gaseous In(Me-amd), name: (N,N'-dimethylacetamidinato)indium by PBE0-D3(BJ)//ωB97X-D3(BJ) (remark: not checked against measurements) → VIE 7.21 eV, IP_ad 6.87 eV
gaseous Si(OH)(OtBu), name: (tert-butoxo)(hydroxo)silicon by CCSD(T)//ωB97X-D3(BJ) (remark: not checked against measurements) → VIE 9.13 eV, IP_ad 8.48 eV
gaseous AlH2(NHMe), name: dihydrido(methylamido)aluminium by PBE0-D3(BJ)//ωB97X-D3(BJ) → VIE 9.03 eV
gaseous ReBr, name: rhenium monobromide by ωB97M-V//ωB97X-D3(BJ) (remark: not checked against measurements; a ground state's spin is unsure) → VIE 7.89 eV, IP_ad 7.62 eV, vertical electron affinity 2.00 eV, adiabatic electron affinity (AEA) 2.05 eV